Simulation summary

[PBEsol on r2SCAN+rVV10 geometries] a free film of body-centred tetragonal (P42/mnm) AlN, bare, from bulk and surface energies alone (remark: the same calculation in r2SCAN+rVV10 missed its lab check): thickness below which it is more stable than the wurtzite (P63mc) phase (at that phase's density) = 2.2 nm